Simulation summary

GaAs0.5Sb0.5/In0.3125Al0.6875As0.8125Sb0.1875 on InP(001) | HSE06 + spin-orbit coupling | band offset CBM(In0.3125Al0.6875As0.8125Sb0.1875) − CBM(GaAs0.5Sb0.5) 0.273 eV | band offset VBM(GaAs0.5Sb0.5) − VBM(In0.3125Al0.6875As0.8125Sb0.1875) 0.487 eV | calculated E_g(GaAs0.5Sb0.5) 0.741 eV | calculated E_g(In0.3125Al0.6875As0.8125Sb0.1875) 1.501 eV
junction between InxAl1−xAs (x = 0.5) and InxGa1−xAs (x = 0.4375) (substrate: InP(001)) | HSE06 + spin-orbit coupling | band offset CBM(In0.4375Ga0.5625As) − CBM(In0.5Al0.5As) -0.498 eV | band offset VBM(In0.5Al0.5As) − VBM(In0.4375Ga0.5625As) -0.304 eV | calculated E_g(In0.5Al0.5As) 1.429 eV | calculated E_g(In0.4375Ga0.5625As) 0.627 eV
CuZn(110) bonded to fluorite-type CeO2(111) | r2SCAN+rVV10 | metal–substrate distance 2.00 Å
PdZn on a 3C-SiC(110) substrate | DFT-r2SCAN | specific interfacial energy 1.96 J/m2
Rh(111) bonded to X2 oxyorthosilicate-type Y2SiO5(001) | r2SCAN+rVV10 | metal–substrate distance 2.16 Å
ScAlN2(010) [wurtzite (10-10)] on RbAlF4(001) | r2SCAN+rVV10 | W_sep 0.38 J/m2 | shortest interatomic distance across the interface 2.77 Å | interface dipole barrier 1.56 eV
TaNi2(110) on PrHg(110) | r2SCAN+rVV10 | W_sep 2.74 J/m2 | shortest interatomic distance across the interface 2.69 Å | contact potential difference 1.48 eV
NiGe(101) on AgAuF4(112) | r2SCAN+rVV10 (remark: this method failed a lab check: work of separation) | W_sep 2.16 J/m2
W on Ga2AsSb(110) | DFT-r2SCAN | specific interfacial energy 1.96 J/m2
Pm-3m LaCd(100) on P42/nmc ZrO2(001) | r2SCAN+rVV10 with HSE06 band edges (remark: this method failed a lab check: a barrier's change between two metals on one substrate) | Schottky barrier height for electrons 0.67 eV | Schottky barrier height for holes 5.02 eV
ScSi on ZnSe(110) | r2SCAN with HSE06 band edges (remark: this method failed a lab check: a barrier's change between two contacts on one III–V crystal; this method failed a lab check: a barrier's change between two nitrides or other such compounds on Si or Ge) | Schottky barrier height for electrons 0.39 eV | Schottky barrier height for holes 1.90 eV
PtSeTe/MoxW1−xSe2 (x = 0.75) bilayer | r2SCAN+rVV10 with HSE06 band edges | band offset CBM(PtSeTe) − CBM(Mo0.75W0.25Se2) -0.024 eV
Bi(0001) on LaPO4(010) (monazite structure) | r2SCAN+rVV10 | metal–substrate distance 2.41 Å
cubic ZrO2(110)/RbCl(100) junction | r2SCAN+rVV10 with HSE06 band edges | band offset VBM(ZrO2) − VBM(RbCl) 0.80 eV | band offset CBM(ZrO2) − CBM(RbCl) -0.50 eV
GaSb/GaAs0.4375Sb0.5625 on GaSb(110) | HSE06 + spin-orbit coupling | band offset CBM(GaAs0.4375Sb0.5625) − CBM(GaSb) -0.639 eV | band offset VBM(GaSb) − VBM(GaAs0.4375Sb0.5625) 0.110 eV | calculated E_g(GaSb) 0.593 eV | calculated E_g(GaAs0.4375Sb0.5625) 0.064 eV
substitutional B on the Al or Ga site at the AlN/GaN(0001) heterointerface, 0.71×10¹⁴ cm⁻² | DFT-r2SCAN | dopant energy at the interface relative to that in bulk GaN 0.00 eV | dopant energy at the interface relative to that in bulk AlN -0.53 eV | band offset shift (AlN − GaN) 0.03 eV
Cu as an interstitial at the interface of SiO2 on Si(001), graded model, 1.69×10¹⁴ per cm² | DFT-r2SCAN (remark: includes band bending; an idealized interface; this method failed its lab check) | upward shift of the SiO2 band edges relative to silicon caused by the dopant -0.32 eV
H interstitial at the interface between TiC(111) and 4H-SiC(000-1), 3.05×10¹⁴ cm⁻² | DFT-r2SCAN (remark: the reference site may not be converged; a lone dopant may differ; an idealized interface; this method failed its lab check on Si and Ge) | dopant segregation energy, 4H-SiC bulk to interface -1.89 eV | dopant energy at the interface relative to that in bulk TiC 0.16 eV | impurity energy difference between bulk TiC and bulk 4H-SiC, E(TiC) − E(4H-SiC) -2.05 eV
Co2FeSi(110) on GdGaO3(001) | r2SCAN+rVV10 (remark: this method failed a lab check: work of separation) | W_sep 1.81 J/m2
Rh(110) on CoSb3(110) | r2SCAN+rVV10 (remark: this method failed a lab check: work of separation) | W_sep 3.88 J/m2
junction between InxGa1−xAs (x = 0.75) and GaAs1−xSbx (x = 0.5) (substrate: InP(001)) | HSE06 + spin-orbit coupling | band offset CBM(GaAs0.5Sb0.5) − CBM(In0.75Ga0.25As) 0.588 eV | band offset VBM(In0.75Ga0.25As) − VBM(GaAs0.5Sb0.5) -0.295 eV | calculated E_g(In0.75Ga0.25As) 0.448 eV | calculated E_g(GaAs0.5Sb0.5) 0.741 eV
junction between Si1−xGex (x = 0.125) and Si1−xSnx (x = 0.0625) (substrate: Si0.75Ge0.25(001)) | HSE06 + spin-orbit coupling | band offset CBM(Si0.9375Sn0.0625) − CBM(Si0.875Ge0.125) 0.039 eV | band offset VBM(Si0.875Ge0.125) − VBM(Si0.9375Sn0.0625) -0.068 eV | calculated E_g(Si0.875Ge0.125) 0.997 eV | calculated E_g(Si0.9375Sn0.0625) 0.967 eV
bilayer NaB(OH)4 | r2SCAN+rVV10 | work of separation W_sep 0.553 J/m2 | in-plane interlayer spring constant per unit area (k_∥) 20.0 GPa/nm | interlayer gap d_gap (nucleus to nucleus) 0.008 Å
Pt(111) on B-ended ReB2(0001) (rhenium diboride structure) | r2SCAN+rVV10 | W_sep 3.66 J/m2 | work of adhesion (capped at twice the metal surface energy) 3.66 J/m2 | metal–substrate distance 1.22 Å
Mo2C(101) on Ti5Si4(100) | r2SCAN+rVV10 | W_sep 4.51 J/m2 | shortest interatomic distance across the interface 2.08 Å | contact potential difference -0.25 eV
PbZrO3(001) (distorted by relaxation) on Cu(100) | r2SCAN+rVV10 (remark: this method missed its lab check) | static dielectric constant κ of the film's parent bulk crystal perpendicular to the interface 89.1 | high-frequency relative permittivity ε_∞ of the film's bulk crystal along the interface normal 5.72
TaO2(100) on MoSe2(0001) | r2SCAN+rVV10 | shortest interatomic distance across the interface 3.14 Å | interface dipole barrier -0.01 eV
VNi2Ga on a ZnS(001) substrate | DFT-r2SCAN | specific interfacial energy 0.40 J/m2
TiCu2Al on a H-terminated diamond(111) substrate | r2SCAN with HSE06 band edges (remark: this method failed its lab check) | Schottky barrier height for electrons 4.74 eV | Schottky barrier height for holes 0.55 eV
ZrB2(0001) on CeO2(111) | r2SCAN+rVV10 (remark: this method failed a lab check: work of separation) | W_sep 3.25 J/m2
Fm-3m HoTe(100) on I-42d ZnSnAs2(100) | r2SCAN+rVV10 with HSE06 band edges (remark: this method failed a lab check: a barrier's change between two metals on one substrate; 4f levels left out) | Schottky barrier height for electrons 0.09 eV | Schottky barrier height for holes 0.56 eV
Au(001) bonded to X1 oxyorthosilicate-type La2SiO5(100) | r2SCAN+rVV10 (remark: this method failed a lab check: a work of adhesion's change between two substrates) | W_sep 0.83 J/m2 | work of adhesion (capped at twice the metal surface energy) 0.83 J/m2 | contact angle 114 °